Calculated properties

Calculations on Al(CH3)2 adsorbed on Al-terminated Al3Ta(110) precovered with 17.2 Al per nm² (1.4 nm² cell) with RPBE//rev-vdW-DF2 (remark: the same calculation in rev-vdW-DF2 missed its lab check on clean surfaces) yield a formation energy with Al(s), CH₄(g) and H₂(g) as reference states of 1.23 eV and a shift in adsorption energy vs. the clean surface (positive if weaker) of -0.05 eV.
With G0W0@ωB97X-D3(BJ)//ωB97X-D3(BJ), we obtain for gaseous Ti(GeH3)(NMe2)3 (name: tris(dimethylamido)(germyl)titanium) (remark: not checked against measurements) a binding energy of occupied level 1, counted from the highest, with levels of like energy grouped of 8.1 eV, a binding energy of occupied level 2, counted from the highest, with levels of like energy grouped of 8.6 eV, a binding energy of occupied level 3, counted from the highest, with levels of like energy grouped of 10.8 eV, a binding energy of occupied level 4, counted from the highest, with levels of like energy grouped of 11.3 eV, a binding energy of occupied level 5, counted from the highest, with levels of like energy grouped of 11.4 eV and a binding energy of occupied level 6, counted from the highest, with levels of like energy grouped of 13.2 eV.
Calculations on HCOOH/Rh(111) with 1.9 EtCp nm⁻² preadsorbed (surface cell area 1.57 nm²) with optB88-vdW//rev-vdW-DF2 (remark: the same calculation in rev-vdW-DF2 missed its lab check on clean surfaces) yield an adsorption energy (negative values indicate binding) of -0.71 eV.
Calculations on the reaction (EtCp)* → cyclo[C(CHCH3)CHCHCHCH]* + H* on Ni/Si-terminated NiSi(010) (axes b < a < c) with RPBE//rev-vdW-DF2 (remark: not checked against measurements) yield a surface reaction energy ΔE, each adsorbate in its own cell of -0.29 eV.
Calculations on the etch step CHF3(g) → CHF2 (on 1 As) + F (on 1 Ga) (CHF3 breaking its C-F bond) on clean GaAs(110) (1.35 nm² surface cell) with transition-state theory on RPBE//r2SCAN+rVV10 (remark: not checked against measurements) yield a log10(r/s⁻¹) for barrier crossing per vacant site from the gas at 1 Torr and 25 °C of -27.5, a log10(r/s⁻¹) for barrier crossing per vacant site from the gas at 1 Torr and 250 °C of -14.9 and a log10(r/s⁻¹) for barrier crossing per vacant site from the gas at 1 Torr and 600 °C of -8.0.
Calculations on one Ar atom in Sc₂O₃ in non-crystalline form (most stable site in a single supercell, center 2.34 Å from the nearest unperturbed host atom, shortest guest–host distance d(Ar–Sc) = 2.56 Å) with r2SCAN on r2SCAN+rVV10 geometries (remark: not checked against measurements; a learned potential made the glass) yield an E_sol (vs. free gas, < 0 if bound) of 1.83 eV.
With DFT-PBEsol, we obtain for a triangular Ir island of 6 atoms on the (111) surface of cubic Ir (space group #225) (enclosed by square-microfacet (A) steps, one atom high on bulk lattice sites, without reconstruction, 6×6 slab supercell) a work function Φ of 5.3 eV.
Calculations on the gas-phase dissociative electron attachment e⁻ + BCl2(hmds) → BCl(hmds)⁻ (rearranged) + Cl (hmds: bis(trimethylsilyl)amido) with ωB97M-V//ωB97X-D3(BJ) (remark: not checked against measurements) yield a reaction threshold energy from thermochemistry at 0 K of 2.80 eV.
With DFT (LDA), we obtain for the 8-formula-unit perovskite SrZrO₃ cell containing 1 Y and 1 Ta in place of Zr atoms (most stable configuration found, fully relaxed (zero stress), space group P1̄, a ≤ b ≤ c in pseudocubic setting, single domain, clamped, 0 K) (remark: the same calculation in r2SCAN+rVV10 missed its lab check) an average total (electronic + ionic) dielectric constant of 36.8, a static dielectric constant along a of 42.2, a b-axis static k value of 37.8 and a static dielectric constant along c of 30.5.
Calculations on an N atom (in C10H30N5Ta; bonded to 2 C and Ta, and to Hf of the surface; N-C 1.48 Å, N-Ta 2.70 Å, N-surface Hf 2.25 Å) of reacted Ta(NMe2)5 (split into C8H24N4Ta (on Hf and O) and C2H6N (on Hf)) on bare monoclinic-phase HfO₂ (001) substrate (coverage 0.95 × 10¹⁴ cm⁻²) with PBEsol ΔSCF on r2SCAN+rVV10 geometries (remark: not checked against measurements; the surface is metastable, as it has a lower form; includes a rearrangement of the slab; other products may be lower) yield a shift of the N 1s binding energy relative to N bonded to 2 C and Ta in gaseous Ta(NMe2)5, mean over 5 alike atoms of 0.05 eV.
Calculations on gaseous SiH3(vinyl) (name: vinylsilane) with G0W0@ωB97X-D3(BJ)//ωB97X-D3(BJ) yield a binding energy of occupied level 7, counted from the highest, with levels of like energy grouped of 19.6 eV.
Calculations on aqueous Si-N scission with HF as the etching species (SiF₃-N(CH₃)₂ cluster for SiCN) (explicit solvation by 3 further H2O, 1 mol dm⁻³ etchant, by an associative mechanism) with PBE0-D3(BJ)/SMD//B3LYP-D4 (remark: this method missed its lab check) yield a Gibbs free energy of the product complex relative to the separated reactants at 25 °C of -111.8 kJ/mol.
Calculations on the reaction MoF6 → MoF5* + F* (dissociative adsorption) on Cu(111) surface, no adsorbates or surface termination groups (0.88 nm² surface cell) with RPBE//r2SCAN+rVV10 (remark: r2SCAN+rVV10 missed its lab check on barriers; a higher saddle may lie on the way; its electronic state is in doubt; the path was followed in a higher electronic state) yield a forward reaction barrier from the adsorbed state of 1.73 eV, a transition-state energy relative to the separated reactants of 1.75 eV and a ΔE‡_rev of 0.20 eV.
Calculations on B on Mg's site next to F on O's site in MgO (space group Fm-3m) (charge 0, Cs symmetry, local vibrational mode: the 2nd highest of 2, an asymmetric O-B-O stretch) with HSE06 at r2SCAN's lattice (remark: its lab check passed, but had no case like this) yield a harmonic frequency of 891 1/cm.
Calculations on Ca on Ga's site next to a vacancy of Ga in wurtzite GaN (space group P63mc) (net spin 1 μB at charge -1 and 2 μB at charge -2, in a metastable form at charge -2) with hybrid DFT (HSE06) (remark: one charge is never the lowest (negative U); the pair isn't bound at some charges; from an extrapolated curve; such barriers missed their lab check, and real ones can be far lower) yield a Marcus-theory energy barrier to electron capture, initial charge -1 of 0.19 eV, a classical hole capture barrier at charge -2 from the configuration coordinate diagram of 1.61 eV and a Marcus barrier for hole capture in charge state -2 of 1.10 eV.
With hybrid DFT (HSE06), we obtain for an N vacancy with added H near the interface of Al2O3 on GaN(0001) (6.2 Å into the GaN from interface 2, the N face, (000-1), of GaN against Al2O3) (remark: one site in one model; not checked against measurements) a binding energy Eb referenced to an isolated H atom, positive for a bound state, with the defect charge unchanged at +1 of 1.22 eV, a binding energy Eb referenced to an isolated H atom, positive for a bound state, with the defect charge unchanged at 0 of 2.27 eV and a H binding energy Eb (free-atom reference, positive if bound, EF at the GaN CBM) of 2.16 eV.